compound, space group, case, functional, ΔE_O (RPBE) [eV]
Mn₂Fe₅Al(11-20), "R-3m, rhombohedral", slab: large, RPBE, -1.424